DFT results

interstitial H near the SiO2/GaN interfaces on both polar faces, in the amorphous SiO2 layer adjoining the N face of GaN, (000-1), 0.1 Å away from interface 2, the +1 charge state binding to 1 N, the -1 state to 1 Si
functional: TASK
remark: one site in one model; a metastable level in HSE06; the H stays a proton, with its electrons on the stack's own atoms; the same calculation in HSE06 missed its lab check
thermodynamic charge-state transition energy (0/-1) from the valence band top of GaN: 2.22 eV

interstitial H near the interface of Al2O3 on GaN(0001), 3.5 Å into the GaN from interface 2, the N face, (000-1), of GaN against Al2O3, bonded to 1 N at charge +1, bonded to 3 Ga at charge -1
functional: TASK
remark: one site in one model; its depth differs with its charge; the same calculation in HSE06 missed its lab check
thermodynamic charge-state transition energy (+1/-1) from the valence band top of GaN: 2.60 eV